Simulation summary

[HSE06-D3(BJ)//r2SCAN+rVV10 with a CCSD(T) cluster correction] α-cristobalite SiO₂(101) surface with 4.9 single silanols/nm², etch step (*O)SiF3 + HF(g) + MeOH(g) → *OH + CH3OH(g) + SiF4(g) (HF breaking the last Si-O back bond, with MeOH as the proton's relay; once the site has reacted with 2 HF), 1.63 nm² cell (remark: not checked against measurements): co-adsorption energy of both molecules before reaction (negative if bound) = -1.12 eV, reaction energy (from the separated reactants to the separated products) = -0.01 eV, reaction energy (from the separated reactants to the adsorbed products, before desorption) = -1.08 eV, desorption energy of both gaseous products = 1.07 eV
[HSE06-D3(BJ)//r2SCAN+rVV10 with a ωB97M-V cluster correction] Ge(110) with a monolayer of H (one on each outermost Ge atom), etch step (*Ge)(*GeH)2Ge(OH) + H2O(g) + NH3(g) → (*GeH)2Ge(OH)2 + *GeH + NH3(g) (H2O breaking the Ge-Ge back bond, with NH3 as the proton's relay), 1.36 nm² cell (remark: not checked against measurements): co-adsorption energy of both molecules before reaction (negative if bound) = -0.79 eV, reaction energy (from the separated reactants to the separated products) = 0.34 eV, reaction energy (from the separated reactants to the adsorbed products, before desorption) = 0.17 eV, desorption energy of the gaseous product = 0.17 eV
[HSE06-D3(BJ)//r2SCAN+rVV10] Si₀.₅Ge₀.₅(100)-(2×1):H (one H per dimer atom), etch step (*Ge)(*Si)Si(OH)2 + H2O(g) + H2O(g) → (*Ge)Si(OH)3 + *SiH + H2O(g) (H2O breaking the Si-Si back bond, with a second H2O as the proton's relay; once the site has reacted with 1 H2O), at the Si that starts bonded to O at 1.64, O at 1.65, Si at 2.36 and Ge at 2.41 Å, whose 2.36 Å bond breaks, 1.22 nm² cell (remark: not checked against measurements; one random arrangement of the alloy): co-adsorption energy of both molecules before reaction (negative if bound) = -1.00 eV, reaction energy (from the separated reactants to the separated products, at the best site found) = -0.79 eV
[rev-vdW-DF2//r2SCAN+rVV10] amorphous Si3N4 with 4.3 NH2 and 4.3 NH per nm², etch step (*N)3Si(NH2) + HF(g) + H2O(g) → (*N)2SiF(NH2) + *NH + H2O(g) (HF breaking the Si-N back bond, with H2O as the proton's relay), at the Si that starts bonded to N at 1.72, N at 1.75, N at 1.77 and N at 1.77 Å, whose 1.77 Å bond breaks, 1.16 nm² cell (remark: not checked against measurements; a proton is already shared or passed in the adsorbed state; one patch of a glass that a learned potential made; one site of one small amorphous model; the surface is metastable, as it has a lower form): co-adsorption energy of both molecules before reaction (negative if bound) = -1.58 eV
[rev-vdW-DF2//r2SCAN+rVV10] β-Ga₂O₃(010) hydroxylated to 5.8 terminal OH and 5.8 bridging OH per nm², etch step *Ga + *OH + HF(g) + H2O(g) → *Ga-F + H2O(g) + H2O(g) (HF turning OH into H2O, with H2O as the proton's relay), 1.37 nm² cell (remark: not checked against measurements): co-adsorption energy of both molecules before reaction (negative if bound) = -1.25 eV, reaction energy (from the separated reactants to the separated products) = 0.13 eV, reaction energy (from the separated reactants to the separated products, at the best site found) = -0.38 eV, reaction energy (from the separated reactants to the adsorbed products, before desorption) = -1.66 eV
[r2SCAN+rVV10] silicon (100)-(2×1) whose dimers each hold one OH and one hydrogen, with all OH on the same side of the row, etch step (*Si)2(*SiH)Si(OH) + HF(g) + HF(g) → (*Si)2SiF(OH) + *SiH2 + HF(g) (HF breaking the Si-Si dimer bond, with a second HF as the proton's relay), 1.18 nm² cell (remark: not checked against measurements; the surface is metastable, as it has a lower form): co-adsorption energy of both molecules before reaction (negative if bound) = -1.49 eV, reaction energy (from the separated reactants to the separated products) = -1.46 eV, reaction energy (from the separated reactants to the separated products, at the best site found) = -1.52 eV, reaction energy (from the separated reactants to the adsorbed products, before desorption) = -1.99 eV, desorption energy of the gaseous product = 0.53 eV
[rev-vdW-DF2//r2SCAN+rVV10] GaN(0001), with OH on three in four of the top Ga atoms and H2O on the rest, etch step *Ga + *OH + HF(g) + NH3(g) → *Ga-F + H2O(g) + NH3(g) (HF turning OH into H2O, with NH3 as the proton's relay), 1.05 nm² cell (remark: not checked against measurements; the polar slab has an unscreened field; the surface is metastable, as it has a lower form): co-adsorption energy of both molecules before reaction (negative if bound) = -1.21 eV, reaction energy (from the separated reactants to the separated products) = -0.26 eV, reaction energy (from the separated reactants to the separated products, at the best site found) = -0.33 eV, reaction energy (from the separated reactants to the adsorbed products, before desorption) = -1.07 eV, desorption energy of both gaseous products = 0.81 eV
[rev-vdW-DF2//r2SCAN+rVV10] OH- and H-covered (101̄0) face of AlN (one OH on each topmost aluminum, one H on each topmost nitrogen), etch step *Al + *NH + HCl(g) + H2O(g) → *Al-Cl + *NH-H + H2O(g) (HCl splitting its H-Cl bond over Al and NH, with H2O as the proton's relay), 0.93 nm² cell (remark: not checked against measurements; the surface is metastable, as it has a lower form): co-adsorption energy of both molecules before reaction (negative if bound) = -0.95 eV, reaction energy (from the separated reactants to the separated products) = 1.62 eV, reaction energy (from the separated reactants to the adsorbed products, before desorption) = 1.18 eV
[RPBE//r2SCAN+rVV10] (2×2)-reconstructed GaAs(100) surface with singly H-capped As dimers, etch step *Ga + *AsH + HF(g) + HF(g) → *Ga-F + *AsH-H + HF(g) (HF splitting its H-F bond over Ga and AsH, with a second HF as the proton's relay), 1.28 nm² cell (remark: not checked against measurements): co-adsorption energy of both molecules before reaction (negative if bound) = -0.32 eV, reaction energy (from the separated reactants to the separated products) = -0.09 eV, reaction energy (from the separated reactants to the adsorbed products, before desorption) = -0.25 eV, desorption energy of the gaseous product = 0.16 eV
[rev-vdW-DF2//r2SCAN+rVV10] amorphous Si2N2O with 1.7 NH2, 3.4 OH and 3.4 NH per nm², etch step (*NH)(*O)Si(OH)2 + H2O(g) + H2O(g) → (*O)Si(OH)3 + *NH2 + H2O(g) (H2O breaking the Si-N back bond, with a second H2O as the proton's relay; once the site has reacted with 1 H2O), at the Si that starts bonded to O at 1.62, O at 1.63, O at 1.66 and N at 1.71 Å, whose 1.71 Å bond breaks, 1.18 nm² cell (remark: not checked against measurements; one patch of a glass that a learned potential made; one site of one small amorphous model; the surface is metastable, as it has a lower form): co-adsorption energy of both molecules before reaction (negative if bound) = -1.50 eV
[r2SCAN+rVV10] fluorinated monoclinic ZrO2(001), with 7.5 bridging F per nm², etch step *ZrF2 + *O + HF(g) + HF(g) → *ZrF2-F + *O-H + HF(g) (HF splitting its H-F bond over ZrF2 and O, with a second HF as the proton's relay), 1.07 nm² cell (remark: not checked against measurements): co-adsorption energy of both molecules before reaction (negative if bound) = -1.58 eV, reaction energy (from the separated reactants to the separated products) = -1.53 eV, reaction energy (from the separated reactants to the adsorbed products, before desorption) = -2.15 eV, desorption energy of the gaseous product = 0.62 eV